Calculated properties

rev-vdW-DF2 predicts that the elementary step CH3NH2* → CH3* + NH2* on CoSi2(110) with mixed Co/Si termination (remark: not checked against measurements) has a ΔE of reaction with adsorbates at infinite separation of -0.70 eV.
ωB97X-D3(BJ) predicts that the post-reaction complex of the ligand exchange RuCl2(CO)3 + BH3 → RuHCl(CO)3 + BH2Cl in the gas phase (S = 0) has a Ru–Cl distance (bond broken in the reaction) of 2.44 Å, a MBO(Ru–Cl) for the bond broken during the reaction of 0.52, a B–H distance (bond broken in the reaction) of 3.01 Å, a MBO(B–H) for the bond broken during the reaction of 0.00, a r_Ru–H (bond formed during the reaction) of 1.60 Å and a Mayer bond order of the Ru–H bond formed in the reaction of 0.89.
PBEsol predicts that perovskite SrTiO3 with 2 La for Sr and 1 Sr vacancy in 4 formula units (lowest arrangement found, stress-free, space group Amm2, pseudocubic axes a ≤ b ≤ c) (remark: not checked against measurements; the cell is polar, so this may be a frozen ferroelectric's response; omits the quantum motion that keeps real SrTiO3 non-polar; includes local shifts around the defects) has an ionic dipole moment per unit volume from formal charges of 8.9 μC cm⁻².
harmonic transition-state theory on RPBE//rev-vdW-DF2 gives the surface step AlH(CH3)2Cl* + Rh(CO)2* → Rh(CH3)(CO)2* + AlH(CH3)Cl* on the Al/Rh-terminated (110) face of RhAl (remark: a bond is so stretched that an adsorbate may be little more than its pieces; the barrier may be far too high, as the path may not begin at the reactant's lowest pose) a log10 of the forward rate coefficient in s⁻¹ per surface site at 200 °C, for unit coverages of the reactants of -2.1, a log10 of the forward rate coefficient in s⁻¹ per surface site at 300 °C, for unit coverages of the reactants of 0.4 and a log10 of the forward rate coefficient in s⁻¹ per surface site at 400 °C, for unit coverages of the reactants of 2.2.
PBEsol ΔSCF on HSE06 geometries predicts that an O atom (bonded to 2 Si at 1.62 to 1.63 Å with an angle of 130°; 0.6 Å into the amorphous SiO2 from the interface) in a stack of nitrided SiO2 on 4H-SiC(11-20) (remark: atoms' shifts narrowly missed their lab check; one small model of the interface) has an O 1s core-level shift with respect to the mean binding energy in the a-SiO2 interior of -0.55 eV, an O 1s XPS shift (initial-state part, referenced to the average peak position inside the amorphous SiO2 film) of -0.01 eV and a final-state screening component of the O 1s XPS shift from the mean line in the bulk-like region of the amorphous SiO2 of -0.54 eV.
scalar-relativistic r²SCAN gives an isolated neutral P–Sb atom pair (lowest-energy electronic state found) an energy of the highest occupied orbital at an internuclear distance of 0.7 Å of -3.24 eV, an energy of the highest occupied orbital at an internuclear distance of 0.8 Å of -3.15 eV, an energy of the highest occupied orbital at an internuclear distance of 0.9 Å of -3.34 eV, an energy of the highest occupied orbital at an internuclear distance of 1 Å of -3.58 eV, an energy of the highest occupied orbital at an internuclear distance of 1.1 Å of -3.86 eV and an energy of the highest occupied orbital at an internuclear distance of 1.2 Å of -4.20 eV.
r²SCAN+rVV10 predicts that a free-standing θ-Al2O3(001) slab (C2/m) with 6 cation layers (Miller indices referred to a 11.8 × 2.9 × 5.6 Å cell, 2×1 surface cell, 1 NH3 adsorbed per 34 Å² cell on each surface) (remark: not checked against measurements; sensitive to the arrangement of H; the k-mesh can miss a band edge) has an electron affinity (EA) based on the bulk conduction band edge, averaged over the top and bottom surfaces of 1.46 eV.
RPBE//r²SCAN+rVV10 gives the reaction MoO2Br2 → MoO2Br* + Br* on clean Co(0001) surface (0.84 nm² surface unit cell) (remark: r2SCAN+rVV10 missed its lab check on barriers; the adsorbed molecule has a nearly broken bond) an activation barrier from the adsorbed state of -0.07 eV.
transition-state theory on rev-vdW-DF2//r²SCAN+rVV10 predicts that tricarbonyl(trimethylenemethane)ruthenium adsorbed on a full inhibitor layer of ethanol (bound by EtOH + OH* → C2H5O* + H2O; 5.6 per nm²) on Cu2O(100) with 5.6 bridging OH/nm² (model of native copper oxide) (at a gas pressure of 10 Pa, in a 1.43 nm² simulation cell) (remark: not checked against measurements; with estimated vibrations) has a lg θeq for molecular adsorption at 250 °C, with no reactions considered of -11.2.
rev-vdW-DF2//r²SCAN+rVV10 predicts that the reaction C5H9O2* + H2 → tBuCOOH + H* at a full inhibitor layer of pivalic acid (bound by tBuCOOH + OH* → C5H9O2* + H2O; 2.8 per nm²) on amorphous SiO2 with 4.1 OH/nm² (1.45 nm² surface unit cell) (remark: r2SCAN+rVV10 missed its lab check on layers' densities and losses; one patch of a glass that a learned potential made; the slab has a lower form) has an activation barrier from the adsorbed state of 1.83 eV, a transition-state energy relative to the separated reactants of 1.70 eV, an E(adsorbed products) − E(separated reactants) of 0.54 eV, a reaction energy from the separated reactants to the separated products of 1.02 eV and an energy required to desorb the gaseous product of 0.49 eV.
HSE06-D3(BJ)//r²SCAN+rVV10 predicts that the etch step (*Ge)2(*GeCl)SiCl → the surface without it + SiCl2(g) (SiCl2 leaving, with its neighbour's Cl) on (100) surface of Si0.5Ge0.5 in the 2×1 reconstruction with one Cl at each end of every dimer (at the Si that starts bonded to Cl at 2.04, Ge at 2.38, Ge at 2.39 and Ge at 2.46 Å, whose 2.39 Å bond breaks, whose 2.38 Å bond breaks, whose 2.46 Å bond breaks, 1.22 nm² cell) (remark: not checked against measurements; for the first to leave a perfect terrace; one random arrangement of the alloy) has a reaction energy (to the adsorbed products, before desorption) of 3.52 eV.
optB88-vdW//rev-vdW-DF2 gives SiHF3(ads) on Ti5Si3(0001) with Si/Ti termination (remark: the same calculation in rev-vdW-DF2 missed its lab check on binding energies; the program warned about an electronic state) an adsorption free energy in the harmonic approximation at 200 °C and 10 Pa of -0.58 eV, an adsorption free energy in the harmonic approximation at 300 °C and 10 Pa of -0.32 eV and an adsorption free energy in the harmonic approximation at 400 °C and 10 Pa of -0.06 eV.